Relaxed structures from a DFT study of As on Ga's site next to Cu on Ga's site in GaAs (F-43m)

They can include metastable forms and reference structures, such as a clean host or a free molecule. Learned potentials proposed many of the starting structures, and made any amorphous part.

A periodic cell (As129CuGa126, charge +1, net moment 1 μB), relaxed in DD-r2SCAN (8.6% exact exchange):
256
Lattice="-11.3151 11.3151 11.3151 11.3151 -11.3151 11.3151 11.3151 11.3151 -11.3151" pbc="T T T"
As 12.734 7.078 -7.078
As 9.894 9.895 -7.055
Ga 11.309 5.657 -5.658
Ga 8.488 14.138 -5.659
Ga 8.471 8.472 -5.644
Ga 11.31 11.313 -5.64
As 4.25 12.728 -4.252
As 7.066 4.24 -4.241
As 12.731 4.247 -4.248
As 4.241 7.073 -4.242
As 9.898 7.068 -4.238
As 7.068 9.9 -4.241
As 12.726 9.902 -4.236
As 9.896 12.729 -4.238
Ga 11.317 2.832 -2.83
Ga 16.975 2.832 -2.828
Ga 8.481 5.653 -2.823
Ga 14.138 5.665 -2.831
Ga 5.653 8.485 -2.824
Ga 11.307 8.487 -2.822
Ga 2.834 11.314 -2.833
Ga 8.483 11.312 -2.822
Ga 5.663 14.137 -2.832
Ga 2.841 16.953 -2.839
As 4.227 4.231 -1.418
As 9.901 4.244 -1.414
As 15.552 4.252 -1.419
As 1.415 7.084 -1.415
As 7.064 7.066 -1.412
As 12.725 7.075 -1.412
As 4.244 9.904 -1.413
As 9.895 9.899 -1.409
As 1.417 12.726 -1.416
As 7.072 12.729 -1.411
As 4.248 15.55 -1.415
As 1.417 18.357 -1.416
Ga 19.75 2.844 -0.09
Ga 11.319 0.003 -0.005
Ga 2.837 2.841 0.046
Ga 8.491 2.828 0
Ga 14.145 2.831 -0.008
Ga 5.649 5.652 0.006
Ga 11.313 5.66 0.003
Ga 16.973 5.655 -0.007
Ga 2.829 8.494 0.003
Ga 8.478 8.484 0.007
Ga 14.14 8.486 0.004
Ga 0 11.315 0.001
Ga 5.659 11.314 0.006
Ga 11.31 11.318 0.005
Ga 2.834 14.133 0
Ga 0.004 16.946 0.005
Ga 2.849 19.772 -0.05
As 1.441 -1.428 1.442
As 7.078 -1.413 1.411
As 4.263 1.417 1.415
As 9.904 1.417 1.413
As 15.572 1.412 1.389
As 21.205 1.421 1.401
As 7.076 4.243 1.411
As 12.729 4.243 1.413
As 1.413 4.266 1.414
As -1.416 7.084 1.416
As 4.243 7.076 1.414
As 9.898 7.074 1.419
As 1.416 9.905 1.417
As 7.071 9.901 1.421
As 12.722 9.9 1.42
As -1.417 12.726 1.418
As 4.245 12.727 1.418
As 9.894 12.73 1.418
As 1.417 15.544 1.418
As -1.417 18.357 1.418
Ga 5.663 -2.823 2.823
Ga 19.781 -0.057 2.831
Ga 8.492 0.004 2.827
Ga 14.152 -0.001 2.813
Ga 0.045 2.842 2.838
Ga 5.672 2.841 2.839
Ga 11.317 2.833 2.831
Ga 16.969 2.825 2.813
Ga 2.838 5.672 2.839
Ga 8.486 5.658 2.831
Ga 14.142 5.656 2.826
Ga 0.002 8.494 2.83
Ga 5.656 8.488 2.837
Ga 11.303 8.494 2.84
Ga -2.834 11.314 2.835
Ga 2.835 11.312 2.836
Ga 8.479 11.32 2.841
Ga -0.001 14.133 2.835
Ga 5.66 14.139 2.836
Ga -2.84 16.953 2.842
Ga 2.826 16.963 2.827
Ga 2.858 0.052 2.859
Ga -0.051 19.772 2.85
As 7.069 -4.236 4.239
As 12.73 -4.245 4.245
As 4.239 -1.418 4.24
As 9.904 -1.412 4.239
As 15.559 -1.415 4.236
As 7.076 1.415 4.244
As 12.736 1.414 4.233
As 18.399 1.416 4.223
As -1.419 4.231 4.228
As 4.243 4.243 4.244
As 9.901 4.249 4.249
As 15.56 4.24 4.236
As -4.243 7.072 4.242
As 1.413 7.076 4.244
As 7.07 7.064 4.241
As 12.723 7.071 4.242
As -1.414 9.904 4.245
As 1.417 12.727 4.246
As -1.416 15.55 4.249
As 4.242 15.56 4.243
As 1.414 1.417 4.264
As 4.25 9.904 4.251
As 9.881 9.899 4.261
As -4.253 12.728 4.251
As 7.065 12.729 4.255
Ga 16.978 -0.005 5.648
Ga 11.307 -5.66 5.658
Ga 16.964 -5.662 5.661
Ga 5.652 -5.648 5.653
Ga 2.822 -2.823 5.664
Ga 8.485 -2.823 5.651
Ga 14.142 -2.829 5.656
Ga 5.657 0.008 5.658
Ga 11.319 0.001 5.652
Ga 2.838 2.841 5.673
Ga 8.489 2.833 5.662
Ga 14.146 2.825 5.651
Ga 0.005 5.652 5.65
Ga 5.657 5.659 5.658
Ga 11.312 5.667 5.669
Ga -2.825 8.485 5.654
Ga 2.836 8.488 5.657
Ga 8.441 8.498 5.678
Ga 14.138 8.48 5.652
Ga 0.005 11.314 5.66
Ga 5.691 11.279 5.692
Ga 11.254 11.336 5.689
Ga -2.833 14.137 5.664
Ga 2.835 14.139 5.66
As 7.06 -7.06 7.061
As 12.731 -7.075 7.085
As 4.238 -4.236 7.069
As 9.899 -4.235 7.067
As 7.068 -1.412 7.069
As 12.731 -1.411 7.069
As 4.243 1.415 7.077
As 9.903 1.414 7.069
As -4.242 4.24 7.067
As 1.41 4.242 7.076
As 7.073 4.245 7.074
As 12.729 4.238 7.068
As -1.413 7.066 7.065
As 4.24 7.064 7.071
As 9.889 7.09 7.084
As 15.556 7.068 7.066
As -4.241 9.9 7.069
As 1.42 9.901 7.072
As 7.126 9.937 7.128
As 12.703 9.895 7.062
As -1.412 12.729 7.073
As 4.254 12.729 7.066
As 9.815 12.726 7.114
Ga 5.677 8.498 8.441
Ga 8.468 -5.643 8.469
Ga 14.137 -5.649 8.49
Ga 5.65 -2.823 8.486
Ga 11.311 -2.821 8.482
Ga 2.826 0.005 8.493
Ga 8.483 0.002 8.484
Ga -0.001 2.828 8.492
Ga 5.661 2.833 8.49
Ga 11.318 2.823 8.486
Ga -2.824 5.653 8.482
Ga 2.829 5.658 8.487
Ga 8.49 5.657 8.491
Ga -5.645 8.472 8.472
Ga 0.006 8.484 8.479
Ga 11.334 8.473 8.507
Ga -2.823 11.312 8.484
Ga 2.84 11.32 8.48
Cu 8.48 11.317 8.479
Ga -5.66 14.138 8.489
As 9.827 9.938 9.829
As 7.113 12.725 9.816
As 9.897 -7.04 9.898
As 7.066 -4.235 9.9
As 4.238 -1.412 9.905
As 9.898 -1.41 9.899
As 1.412 1.417 9.905
As 7.069 1.414 9.904
As -1.415 4.244 9.902
As 4.248 4.249 9.902
As 9.899 4.235 9.9
As -4.239 7.068 9.899
As 1.418 7.074 9.899
As 7.083 7.09 9.89
As -7.056 9.895 9.895
As -1.41 9.899 9.896
As 4.259 9.899 9.882
As -4.239 12.729 9.897
As 1.417 12.73 9.895
Ga 11.31 -5.633 11.311
Ga 8.481 -2.821 11.312
Ga 5.651 0.001 11.32
Ga -2.831 2.832 11.318
Ga 2.83 2.833 11.317
Ga 8.486 2.823 11.319
Ga -5.658 5.657 11.31
Ga 0.002 5.66 11.314
Ga 5.668 5.667 11.313
Ga -2.823 8.487 11.308
Ga 2.838 8.494 11.304
Ga 8.506 8.473 11.335
Ga -5.641 11.313 11.311
Ga 5.688 11.335 11.255
As 11.302 11.267 11.302
As 7.084 -7.076 12.731
As 4.244 -4.245 12.731
As 7.068 -1.411 12.732
As 4.233 1.414 12.737
As -4.249 4.247 12.732
As 1.412 4.243 12.73
As 7.067 4.238 12.73
As -7.079 7.078 12.735
As -1.413 7.075 12.726
As 4.241 7.071 12.724
As 1.419 9.9 12.723
As 7.061 9.895 12.704
Ga 8.489 -5.649 14.138
Ga 5.655 -2.829 14.143
Ga -0.009 2.831 14.145
Ga 5.65 2.825 14.147
Ga -2.832 5.665 14.139
Ga 2.825 5.656 14.143
Ga 0.003 8.486 14.141
Ga 5.651 8.48 14.139
Ga 2.812 -0.001 14.153
As 4.235 -1.415 15.56
As 1.389 1.412 15.573
As 4.236 4.24 15.561
As -1.42 4.252 15.553
As 7.065 7.068 15.557
Ga 5.66 -5.662 16.965
Ga 5.647 -0.005 16.979
Ga -2.828 2.832 16.975
Ga 2.812 2.825 16.97
As 4.222 1.416 18.4
Ga -0.09 2.845 19.75
Ga 2.83 -0.057 19.782
As 1.4 1.421 21.205

A periodic cell (As129CuGa126), relaxed in DD-r2SCAN (8.6% exact exchange):
256
Lattice="-11.3151 11.3151 11.3151 11.3151 -11.3151 11.3151 11.3151 11.3151 -11.3151" pbc="T T T"
As 12.735 7.076 -7.077
As 9.895 9.896 -7.056
Ga 11.311 5.654 -5.656
Ga 8.487 14.136 -5.661
Ga 8.473 8.473 -5.646
Ga 11.312 11.311 -5.641
As 7.065 4.24 -4.241
As 12.734 4.245 -4.247
As 4.243 7.073 -4.242
As 9.898 7.068 -4.238
As 15.558 7.069 -4.244
As 7.069 9.901 -4.241
As 12.728 9.899 -4.236
As 9.897 12.728 -4.239
As 7.073 15.555 -4.249
Ga 11.319 2.83 -2.829
Ga 16.984 2.811 -2.791
Ga 8.481 5.652 -2.824
Ga 14.138 5.662 -2.823
Ga 5.654 8.485 -2.826
Ga 11.307 8.487 -2.82
Ga 2.832 11.313 -2.833
Ga 8.483 11.312 -2.822
Ga 5.662 14.138 -2.831
Ga 2.838 16.96 -2.836
As 12.734 1.416 -1.417
As 4.225 4.229 -1.418
As 9.902 4.243 -1.414
As 15.548 4.25 -1.417
As 7.063 7.066 -1.412
As 12.723 7.076 -1.412
As 4.242 9.901 -1.413
As 9.894 9.901 -1.408
As 1.416 12.727 -1.416
As 7.071 12.728 -1.411
As 4.247 15.551 -1.415
Ga 19.712 2.824 -0.102
Ga 11.321 0.003 -0.003
Ga 16.977 0.059 -0.034
Ga 2.83 2.832 0.038
Ga 8.49 2.828 0
Ga 14.14 2.836 0.002
Ga 5.647 5.649 0.005
Ga 11.31 5.663 0.005
Ga 16.968 5.651 -0.002
Ga 2.824 8.487 0
Ga 8.477 8.484 0.008
Ga 14.141 8.487 0.004
Ga -0.001 11.313 0
Ga 5.658 11.312 0.006
Ga 2.833 14.134 0.002
Ga 0.003 16.956 0.004
Ga 5.659 16.969 -0.003
Ga 2.848 19.773 -0.046
As 1.444 -1.427 1.445
As 7.078 -1.416 1.414
As 12.731 -1.415 1.413
As 4.262 1.417 1.415
As 9.904 1.417 1.415
As 15.543 1.415 1.419
As 21.199 1.418 1.392
As 7.076 4.243 1.411
As 12.723 4.247 1.417
As 1.41 4.26 1.411
As 4.242 7.075 1.413
As 9.898 7.076 1.418
As 1.416 9.903 1.416
As 7.071 9.902 1.421
As 12.727 9.9 1.417
As -1.417 12.727 1.417
As 4.245 12.727 1.42
As 9.897 12.731 1.42
As 1.416 15.548 1.417
As 7.067 15.56 1.419
Ga 5.667 -2.83 2.829
Ga 11.318 -2.828 2.826
Ga 19.779 -0.058 2.824
Ga 8.492 0.003 2.83
Ga 14.135 0.005 2.83
Ga 0.038 2.832 2.831
Ga 5.671 2.841 2.839
Ga 11.312 2.837 2.836
Ga 16.961 2.83 2.817
Ga 2.834 5.668 2.835
Ga 8.483 5.663 2.832
Ga 14.138 5.66 2.83
Ga -0.001 8.487 2.825
Ga 5.656 8.488 2.838
Ga 11.302 8.5 2.84
Ga -2.834 11.313 2.832
Ga 2.837 11.309 2.838
Ga 8.484 11.317 2.845
Ga 0.001 14.134 2.834
Ga 5.666 14.132 2.842
Ga -2.837 16.96 2.839
Ga 2.83 16.959 2.831
Ga -0.047 19.773 2.849
Ga 2.86 0.047 2.861
As 12.731 -4.245 4.245
As 4.242 -1.421 4.243
As 9.901 -1.415 4.243
As 15.555 -1.414 4.239
As 7.076 1.416 4.246
As 12.723 1.416 4.248
As 18.398 1.416 4.221
As -1.419 4.229 4.226
As 4.244 4.246 4.245
As 15.557 4.243 4.243
As -4.243 7.073 4.244
As 1.413 7.075 4.243
As 7.075 7.071 4.242
As 12.723 7.075 4.242
As -1.414 9.901 4.243
As 1.419 12.727 4.246
As -1.416 15.551 4.247
As 4.245 15.555 4.246
As 1.415 1.417 4.263
As 9.899 4.253 4.251
As 4.254 9.906 4.255
As 9.896 9.905 4.259
As 7.073 12.728 4.26
Ga 16.977 -0.004 5.646
Ga 0.004 5.649 5.648
Ga 16.967 -5.66 5.658
Ga 2.828 -2.83 5.668
Ga 8.486 -2.83 5.654
Ga 14.143 -2.828 5.656
Ga 5.66 0.006 5.661
Ga 11.311 0.002 5.66
Ga 2.838 2.841 5.671
Ga 8.487 2.838 5.663
Ga 14.142 2.829 5.656
Ga 5.658 5.669 5.659
Ga 11.309 5.676 5.672
Ga 16.972 5.656 5.653
Ga -2.827 8.485 5.655
Ga 2.837 8.488 5.657
Ga 8.44 8.52 5.681
Ga 14.136 8.487 5.654
Ga 0.005 11.312 5.658
Ga 5.702 11.279 5.703
Ga -2.832 14.138 5.663
Ga 2.841 14.132 5.667
Ga 5.665 16.961 5.666
As 12.734 -7.078 7.083
As 9.898 -4.245 7.068
As 7.07 -1.416 7.071
As 12.728 -1.414 7.071
As 4.245 1.416 7.077
As 9.899 1.416 7.074
As 15.564 1.413 7.064
As 1.411 4.243 7.077
As 12.726 4.243 7.071
As 7.074 4.252 7.074
As -1.413 7.066 7.064
As 4.241 7.071 7.076
As 9.891 7.098 7.081
As 15.556 7.071 7.067
As -4.242 9.901 7.07
As 1.42 9.902 7.071
As 7.137 9.938 7.138
As 12.702 9.901 7.05
As -1.412 12.728 7.072
As 4.259 12.728 7.074
As 9.834 12.675 7.093
As 7.069 15.539 7.07
Ga 5.68 8.52 8.441
Ga 8.468 -5.66 8.469
Ga 14.137 -5.653 8.483
Ga 5.653 -2.83 8.487
Ga 11.309 -2.829 8.481
Ga 2.829 0.003 8.493
Ga 8.484 0.002 8.485
Ga -0.001 2.828 8.491
Ga 5.663 2.838 8.488
Ga 11.316 2.828 8.488
Ga -2.824 5.652 8.482
Ga 2.831 5.663 8.484
Ga 8.489 5.672 8.49
Ga -5.647 8.473 8.474
Ga 0.007 8.484 8.478
Ga 11.325 8.495 8.508
Ga -2.823 11.312 8.483
Ga 2.844 11.317 8.485
Cu 8.482 11.334 8.483
Ga -5.662 14.136 8.488
As 9.806 9.947 9.807
As 7.092 12.675 9.835
As 9.888 -7.071 9.889
As 7.067 -4.245 9.899
As 12.725 -4.241 9.899
As 4.242 -1.415 9.902
As 9.898 -1.414 9.899
As 1.414 1.417 9.905
As 7.073 1.416 9.9
As -1.415 4.243 9.903
As 9.899 4.243 9.9
As 4.25 4.253 9.9
As -4.239 7.068 9.899
As 1.417 7.076 9.899
As 7.08 7.098 9.892
As 12.729 7.052 9.895
As -7.057 9.896 9.896
As -1.409 9.901 9.895
As 4.258 9.905 9.897
As -4.239 12.728 9.898
Ga 11.297 -5.655 11.298
Ga 8.48 -2.829 11.31
Ga -0.004 0.003 11.322
Ga 5.659 0.002 11.312
Ga -2.83 2.83 11.32
Ga 2.835 2.837 11.313
Ga 8.487 2.828 11.317
Ga 0.004 5.663 11.311
Ga 5.671 5.676 11.31
Ga -2.821 8.487 11.308
Ga 2.839 8.5 11.303
Ga 8.507 8.495 11.326
Ga -5.642 11.311 11.313
As 11.294 11.259 11.295
As 7.082 -7.078 12.735
As 4.244 -4.245 12.731
As 9.898 -4.241 12.726
As 7.07 -1.414 12.729
As 4.247 1.416 12.723
As 1.416 4.247 12.724
As 7.07 4.243 12.727
As -7.077 7.076 12.736
As -1.413 7.076 12.724
As 4.241 7.075 12.724
As 9.894 7.052 12.73
As 7.049 9.901 12.703
Ga 8.482 -5.653 14.138
Ga 5.655 -2.828 14.144
Ga 2.829 0.005 14.136
Ga 0.001 2.836 14.141
Ga 5.655 2.829 14.143
Ga -2.824 5.662 14.139
Ga 2.829 5.66 14.139
Ga 5.654 8.487 14.137
As 1.418 1.415 15.544
As -1.418 4.25 15.549
As 4.238 -1.414 15.556
As 7.063 1.413 15.565
As 4.242 4.243 15.558
As -4.245 7.069 15.559
As 7.066 7.071 15.557
Ga 5.645 -0.004 16.978
Ga -0.035 0.059 16.978
Ga -2.792 2.811 16.985
Ga 2.816 2.83 16.962
Ga -0.003 5.651 16.969
As 4.22 1.416 18.399
Ga -0.103 2.824 19.713
Ga 2.823 -0.058 19.78
As 1.391 1.418 21.2

A periodic cell (As129CuGa126, charge -1, net moment 1 μB), relaxed in DD-r2SCAN (8.6% exact exchange):
256
Lattice="-11.3151 11.3151 11.3151 11.3151 -11.3151 11.3151 11.3151 11.3151 -11.3151" pbc="T T T"
As 12.737 7.057 -7.057
As 9.896 9.897 -7.069
Ga 8.481 8.479 -5.654
Ga 11.311 11.31 -5.653
Ga 8.482 14.14 -5.66
Ga 11.317 5.643 -5.645
As 7.07 4.242 -4.244
As 4.246 7.076 -4.245
As 9.9 7.069 -4.241
As 15.56 7.066 -4.241
As 7.07 9.901 -4.243
As 12.729 9.899 -4.24
As 9.897 12.727 -4.243
As 7.07 15.557 -4.244
Ga 11.32 2.824 -2.823
Ga 16.991 2.805 -2.785
Ga 8.484 5.655 -2.826
Ga 14.14 5.659 -2.82
Ga 5.657 8.487 -2.828
Ga 11.309 8.488 -2.824
Ga 2.826 11.313 -2.827
Ga 8.484 11.313 -2.826
Ga 5.66 14.138 -2.828
Ga 2.835 16.963 -2.83
As 12.736 1.412 -1.414
As 4.238 4.241 -1.42
As 9.901 4.242 -1.413
As 15.55 4.249 -1.415
As 7.07 7.071 -1.413
As 12.723 7.076 -1.412
As 4.241 9.899 -1.413
As 9.898 9.903 -1.41
As 1.413 12.729 -1.413
As 7.072 12.726 -1.411
As 4.248 15.551 -1.413
As 1.419 18.37 -1.416
Ga 19.704 2.831 -0.069
Ga 11.321 0.004 -0.001
Ga 16.987 0.058 -0.034
Ga 2.825 2.828 0.001
Ga 8.486 2.827 -0.001
Ga 14.144 2.836 0.004
Ga 5.653 5.655 0
Ga 11.309 5.662 0.005
Ga 16.958 5.66 0.002
Ga 2.824 8.482 -0.001
Ga 8.481 8.488 0.007
Ga 14.135 8.492 0.004
Ga -0.001 11.312 -0.001
Ga 5.658 11.31 0.007
Ga 2.834 14.136 0.004
Ga 0.005 16.963 0.005
Ga 5.67 16.958 0.002
Ga 2.856 19.761 -0.021
As 7.074 -1.416 1.414
As 4.242 1.41 1.409
As 9.902 1.416 1.415
As 15.547 1.415 1.42
As 21.128 1.46 1.436
As 1.404 4.241 1.405
As 7.071 4.239 1.411
As 12.723 4.247 1.417
As 4.239 7.069 1.413
As 9.897 7.075 1.42
As 1.413 9.899 1.413
As 7.07 9.9 1.422
As 12.724 9.903 1.419
As -1.414 12.729 1.413
As 4.246 12.726 1.42
As 9.9 12.727 1.422
As 1.418 15.55 1.419
As 7.077 15.55 1.421
As -1.417 18.37 1.42
As 1.474 21.137 1.475
Ga 5.666 -2.834 2.833
Ga 2.848 0.009 2.849
Ga 8.488 0.002 2.829
Ga 14.138 0.007 2.83
Ga 19.765 -0.031 2.835
Ga 0 2.828 2.825
Ga 5.656 2.83 2.828
Ga 11.31 2.836 2.835
Ga 16.96 2.833 2.823
Ga 2.824 5.653 2.825
Ga 8.479 5.659 2.831
Ga 14.135 5.663 2.833
Ga -0.002 8.482 2.824
Ga 5.653 8.482 2.836
Ga 11.299 8.501 2.844
Ga -2.828 11.313 2.826
Ga 2.833 11.306 2.834
Ga 8.484 11.315 2.849
Ga 0.003 14.136 2.834
Ga 5.67 14.127 2.845
Ga -2.83 16.963 2.835
Ga 2.835 16.959 2.836
Ga -0.022 19.761 2.857
As 12.732 -4.237 4.235
As 9.9 -1.415 4.242
As 15.557 -1.413 4.239
As 1.408 1.41 4.243
As 7.072 1.416 4.244
As 12.722 1.415 4.248
As 18.377 1.417 4.244
As -1.42 4.241 4.239
As 4.24 4.241 4.241
As 15.552 4.246 4.246
As 9.899 4.252 4.249
As -4.245 7.076 4.247
As 1.412 7.069 4.24
As 7.074 7.069 4.242
As 12.721 7.076 4.245
As -1.413 9.899 4.242
As 4.247 9.903 4.248
As 1.419 12.726 4.246
As 4.248 15.55 4.249
As -1.414 15.551 4.248
As 4.251 -1.421 4.252
As 9.895 9.904 4.264
As 7.074 12.724 4.264
Ga 16.972 -5.656 5.654
Ga 2.832 -2.834 5.667
Ga 8.488 -2.833 5.657
Ga 14.145 -2.826 5.653
Ga 5.664 0.001 5.665
Ga 11.311 0.001 5.66
Ga 16.965 0 5.658
Ga 2.827 2.83 5.657
Ga 8.483 2.837 5.661
Ga 14.138 2.831 5.659
Ga -0.001 5.655 5.654
Ga 5.654 5.665 5.654
Ga 11.303 5.677 5.674
Ga 16.969 5.659 5.658
Ga -2.828 8.487 5.658
Ga 2.836 8.482 5.653
Ga 8.436 8.52 5.687
Ga 14.131 8.493 5.661
Ga 0.006 11.31 5.659
Ga 5.697 11.268 5.698
Ga -2.828 14.138 5.661
Ga 2.844 14.127 5.671
Ga 5.669 16.956 5.67
As 12.737 -7.059 7.063
As 9.899 -4.249 7.069
As 7.074 -1.418 7.075
As 12.727 -1.416 7.071
As 4.243 1.416 7.072
As 9.897 1.417 7.073
As 15.553 1.414 7.074
As 1.41 4.239 7.071
As 12.724 4.245 7.072
As 7.073 4.253 7.074
As -1.413 7.071 7.071
As 4.241 7.069 7.074
As 9.895 7.1 7.081
As 15.553 7.073 7.07
As -4.244 9.901 7.071
As 1.421 9.9 7.071
As 7.134 9.948 7.134
As 12.705 9.904 7.058
As -1.412 12.726 7.073
As 4.263 12.724 7.075
As 9.842 12.68 7.103
As 1.42 15.549 7.077
As 7.072 15.535 7.073
Ga 5.687 8.52 8.436
Ga 8.476 -5.671 8.477
Ga 14.142 -5.653 8.479
Ga 5.656 -2.833 8.489
Ga 11.311 -2.833 8.482
Ga 2.829 0.002 8.489
Ga 8.487 0 8.487
Ga -0.001 2.827 8.487
Ga 5.66 2.837 8.484
Ga 11.313 2.831 8.489
Ga -2.826 5.655 8.485
Ga 2.83 5.659 8.479
Ga 8.488 5.679 8.489
Ga -5.655 8.479 8.482
Ga 0.007 8.488 8.482
Ga 11.315 8.506 8.524
Ga -2.827 11.313 8.485
Ga 2.848 11.315 8.485
Cu 8.481 11.339 8.482
Ga -5.66 14.14 8.483
As 9.812 9.942 9.813
As 7.103 12.68 9.843
As 9.89 -7.085 9.891
As 7.069 -4.249 9.9
As 12.725 -4.246 9.899
As 4.241 -1.415 9.901
As 9.899 -1.417 9.9
As 1.415 1.416 9.902
As 7.073 1.417 9.898
As -1.414 4.242 9.901
As 9.899 4.247 9.899
As 4.249 4.252 9.899
As -4.242 7.069 9.9
As 1.419 7.075 9.898
As 7.08 7.1 9.896
As -7.069 9.897 9.897
As -1.411 9.903 9.898
As 4.263 9.904 9.896
As -4.244 12.727 9.898
Ga 11.297 -5.667 11.297
Ga 8.481 -2.833 11.311
Ga -0.002 0.004 11.321
Ga 5.659 0.001 11.311
Ga -2.824 2.824 11.32
Ga 2.834 2.836 11.311
Ga 8.488 2.831 11.314
Ga 0.005 5.662 11.31
Ga 5.673 5.677 11.304
Ga -2.825 8.488 11.31
Ga 2.843 8.501 11.299
Ga 8.523 8.506 11.316
Ga -5.654 11.31 11.312
As 11.304 11.279 11.305
As 7.062 -7.059 12.738
As 4.235 -4.237 12.733
As 9.898 -4.246 12.726
As 7.071 -1.416 12.728
As 4.247 1.415 12.723
As 1.417 4.247 12.724
As 7.071 4.245 12.725
As -7.058 7.057 12.737
As -1.413 7.076 12.723
As 4.245 7.076 12.722
As 1.418 9.903 12.724
As 7.057 9.904 12.706
Ga 8.478 -5.653 14.143
Ga 5.652 -2.826 14.145
Ga 2.829 0.007 14.139
Ga 0.003 2.836 14.144
Ga 5.659 2.831 14.138
Ga -2.821 5.659 14.14
Ga 2.832 5.663 14.135
Ga 0.003 8.492 14.136
Ga 5.66 8.493 14.132
As 1.42 1.415 15.547
As 4.238 -1.413 15.558
As 7.073 1.414 15.554
As -1.416 4.249 15.55
As 4.246 4.246 15.553
As -4.241 7.066 15.561
As 7.069 7.073 15.554
Ga 5.658 0 16.966
Ga -0.034 0.058 16.988
Ga -2.786 2.805 16.991
Ga 2.822 2.833 16.96
Ga 0.002 5.66 16.958
As 4.243 1.417 18.378
Ga -0.07 2.831 19.705
Ga 2.834 -0.031 19.766
As 1.436 1.46 21.129
